DFT results

At the Boltzmann equation in r2SCAN+U+rVV10 level, Zr₂MnCl₆ (P3̄m1) (temperature: 300) shows an average phonon linewidth-to-frequency ratio at room temperature from the Boltzmann transport equation with r2SCAN+U of 1.40 % and a relative contribution of phonon coherences to the lattice thermal conductivity at room temperature (BTE, r2SCAN+U) of 1.00 %.

At the Boltzmann equation in r2SCAN+U level, ScCr(BO3)2 (R-3) (temperature: 300) shows an average phonon linewidth-to-frequency ratio at room temperature from the Boltzmann transport equation with r2SCAN+U of 0.69 % and a relative contribution of phonon coherences to the lattice thermal conductivity at room temperature (BTE, r2SCAN+U) of 1.25 %.

At the Boltzmann equation in r2SCAN+U level, CsTlCu2O2 (P-4) (temperature: 300) shows an average phonon linewidth-to-frequency ratio at room temperature from the Boltzmann transport equation with r2SCAN+U of 8.00 %.

At the Boltzmann equation in r2SCAN+U level, NiPd4O5 (P42/m) (temperature: 300) shows an average phonon linewidth-to-frequency ratio at room temperature from the Boltzmann transport equation with r2SCAN+U of 0.56 % and a relative contribution of phonon coherences to the lattice thermal conductivity at room temperature (BTE, r2SCAN+U) of 0.67 %.

At the Boltzmann equation in r2SCAN+U level, delafossite copper scandium oxide (R3̄m) (temperature: 300) shows an average phonon linewidth-to-frequency ratio at room temperature from the Boltzmann transport equation with r2SCAN+U of 1.55 % and a relative contribution of phonon coherences to the lattice thermal conductivity at room temperature (BTE, r2SCAN+U) of 0.60 %.

At the Boltzmann equation in r2SCAN+U level, K3CuO2 (Pnnm) shows an average phonon linewidth-to-frequency ratio at room temperature from the Boltzmann transport equation with r2SCAN+U of 8.40 %.

At the Boltzmann equation in r2SCAN+U level, Cu₆Rb₄O₅ (P6̄2c) (temperature: 300) shows an average phonon linewidth-to-frequency ratio at room temperature from the Boltzmann transport equation with r2SCAN+U of 6.10 % and a relative contribution of phonon coherences to the lattice thermal conductivity at room temperature (BTE, r2SCAN+U) of 47.00 %.

According to Boltzmann equation in r2SCAN+U, VSiO₃ (R3̄) (temperature: 300) has an average phonon linewidth-to-frequency ratio at room temperature from the Boltzmann transport equation with r2SCAN+U of 0.74 % and a relative contribution of phonon coherences to the lattice thermal conductivity at room temperature (BTE, r2SCAN+U) of 1.10 %.

At the Boltzmann equation in r2SCAN+U level, TlCuO (I-4m2) (temperature: 300) shows an average phonon linewidth-to-frequency ratio at room temperature from the Boltzmann transport equation with r2SCAN+U of 9.00 %.

According to Boltzmann equation in r2SCAN+U, ilmenite-type NiMnO3 (R-3) (temperature: 300) has an average phonon linewidth-to-frequency ratio at room temperature from the Boltzmann transport equation with r2SCAN+U of 0.80 % and a relative contribution of phonon coherences to the lattice thermal conductivity at room temperature (BTE, r2SCAN+U) of 1.00 %.

According to Boltzmann equation in r2SCAN+U, K₄Cu₃O₅B (Pnma) (temperature: 300) has an average phonon linewidth-to-frequency ratio at room temperature from the Boltzmann transport equation with r2SCAN+U of 6.50 % and a relative contribution of phonon coherences to the lattice thermal conductivity at room temperature (BTE, r2SCAN+U) of 42.93 %.

At the Boltzmann equation in r2SCAN+U+rVV10 level, V₃MnCl₈ (P3̄m1) (temperature: 300) shows an average phonon linewidth-to-frequency ratio at room temperature from the Boltzmann transport equation with r2SCAN+U of 1.20 % and a relative contribution of phonon coherences to the lattice thermal conductivity at room temperature (BTE, r2SCAN+U) of 3.00 %.

According to Boltzmann equation in r2SCAN+U, VMg₄O₅ (R3̄m) (temperature: 300) has an average phonon linewidth-to-frequency ratio at room temperature from the Boltzmann transport equation with r2SCAN+U of 0.84 %.

According to Boltzmann equation in r2SCAN+U, NiMg₃₀SrO₃₂ (P4/mmm) has an average phonon linewidth-to-frequency ratio at room temperature from the Boltzmann transport equation with r2SCAN+U of 1.05 %.

According to Boltzmann equation in r2SCAN+U, beta-NiB₄O₇ (temperature: 300) has an average phonon linewidth-to-frequency ratio at room temperature from the Boltzmann transport equation with r2SCAN+U of 0.57 % and a relative contribution of phonon coherences to the lattice thermal conductivity at room temperature (BTE, r2SCAN+U) of 1.51 %.

At the Boltzmann equation in r2SCAN+U level, AlMo(BO3)2 (R-3) (temperature: 300) shows an average phonon linewidth-to-frequency ratio at room temperature from the Boltzmann transport equation with r2SCAN+U of 0.59 % and a relative contribution of phonon coherences to the lattice thermal conductivity at room temperature (BTE, r2SCAN+U) of 0.85 %.

According to Boltzmann equation in r2SCAN+U, NiBeO₂ (P3m1) (temperature: 300, grain: 20) has an average phonon linewidth-to-frequency ratio at room temperature from the Boltzmann transport equation with r2SCAN+U of 2.59 % and a relative contribution of phonon coherences to the lattice thermal conductivity at room temperature (BTE, r2SCAN+U) of 1.95 %.

At the Boltzmann equation in r2SCAN+U level, VCu₂NaO₄ (Pmn2₁) (temperature: 300) shows an average phonon linewidth-to-frequency ratio at room temperature from the Boltzmann transport equation with r2SCAN+U of 9.07 %.

At the Boltzmann equation in r2SCAN+U level, NiMg₄O₅ (R3̄m) (temperature: 300) shows an average phonon linewidth-to-frequency ratio at room temperature from the Boltzmann transport equation with r2SCAN+U of 0.86 % and a relative contribution of phonon coherences to the lattice thermal conductivity at room temperature (BTE, r2SCAN+U) of 2.59 %.

At the Boltzmann equation in r2SCAN+U level, Mn₃Ag₄O₈ (R32) shows an average phonon linewidth-to-frequency ratio at room temperature from the Boltzmann transport equation with r2SCAN+U of 8.01 %.

At the Boltzmann equation in r2SCAN+U level, MoGaO₃ (P6₃/mmc) (temperature: 300) shows an average phonon linewidth-to-frequency ratio at room temperature from the Boltzmann transport equation with r2SCAN+U of 0.85 % and a relative contribution of phonon coherences to the lattice thermal conductivity at room temperature (BTE, r2SCAN+U) of 0.53 %.

At the Boltzmann equation in r2SCAN+U level, Cr₃Fe₂Ag₄Li₃O₁₆ (Cm) (temperature: 300) shows an average phonon linewidth-to-frequency ratio at room temperature from the Boltzmann transport equation with r2SCAN+U of 16.36 %.

According to Boltzmann equation in r2SCAN+U, gamma-nickel orthosilicate (temperature: 300) has an average phonon linewidth-to-frequency ratio at room temperature from the Boltzmann transport equation with r2SCAN+U of 0.97 % and a relative contribution of phonon coherences to the lattice thermal conductivity at room temperature (BTE, r2SCAN+U) of 1.58 %.

According to Boltzmann equation in r2SCAN+U, FeCrF6 (R-3) (temperature: 300) has an average phonon linewidth-to-frequency ratio at room temperature from the Boltzmann transport equation with r2SCAN+U of 1.80 % and a relative contribution of phonon coherences to the lattice thermal conductivity at room temperature (BTE, r2SCAN+U) of 4.00 %.

According to Boltzmann equation in r2SCAN+U, 2H-cuprous chromite (temperature: 300) has an average phonon linewidth-to-frequency ratio at room temperature from the Boltzmann transport equation with r2SCAN+U of 0.78 % and a relative contribution of phonon coherences to the lattice thermal conductivity at room temperature (BTE, r2SCAN+U) of 0.33 %.

According to Boltzmann equation in r2SCAN+U, WRhO₄ (Cmmm) (temperature: 300) has an average phonon linewidth-to-frequency ratio at room temperature from the Boltzmann transport equation with r2SCAN+U of 0.91 % and a relative contribution of phonon coherences to the lattice thermal conductivity at room temperature (BTE, r2SCAN+U) of 0.38 %.

At the Boltzmann equation in r2SCAN+U level, VBO₄ (I4̄) (temperature: 300) shows an average phonon linewidth-to-frequency ratio at room temperature from the Boltzmann transport equation with r2SCAN+U of 10.46 %.

At the Boltzmann equation in r2SCAN+U level, NiCsO₂ (C2/m) (temperature: 300) shows an average phonon linewidth-to-frequency ratio at room temperature from the Boltzmann transport equation with r2SCAN+U of 4.90 % and a relative contribution of phonon coherences to the lattice thermal conductivity at room temperature (BTE, r2SCAN+U) of 4.00 %.

According to Boltzmann equation in r2SCAN+U, MnGe₂O₆ (P4₂/mnm) (temperature: 300) has an average phonon linewidth-to-frequency ratio at room temperature from the Boltzmann transport equation with r2SCAN+U of 0.80 % and a relative contribution of phonon coherences to the lattice thermal conductivity at room temperature (BTE, r2SCAN+U) of 1.38 %.

According to Boltzmann equation in r2SCAN+U, WInFeLiO₆ (P1) (temperature: 300) has an average phonon linewidth-to-frequency ratio at room temperature from the Boltzmann transport equation with r2SCAN+U of 2.91 % and a relative contribution of phonon coherences to the lattice thermal conductivity at room temperature (BTE, r2SCAN+U) of 8.78 %.

At the Boltzmann equation in r2SCAN+U level, AlFeF₆ (R3̄) (temperature: 300) shows an average phonon linewidth-to-frequency ratio at room temperature from the Boltzmann transport equation with r2SCAN+U of 1.80 % and a relative contribution of phonon coherences to the lattice thermal conductivity at room temperature (BTE, r2SCAN+U) of 4.00 %.

According to Boltzmann equation in r2SCAN+U, NiO (Fm-3m) (temperature: 300) has an average phonon linewidth-to-frequency ratio at room temperature from the Boltzmann transport equation with r2SCAN+U of 1.30 % and a relative contribution of phonon coherences to the lattice thermal conductivity at room temperature (BTE, r2SCAN+U) of 0.00 %.